DFT (r2SCAN) predicts that beta-CsCoO$_2$ has a largest altermagnetic splitting of 0.01 eV, a mean altermagnetic splitting of 0.002 eV and a lead of the best altermagnetic order over the best other of 0.0 meV per magnetic atom.

r²SCAN+D4 gives monoclinic Cl5 N2 S2 Sb1 in C2/m a calculated least direct gap of 2.38 eV.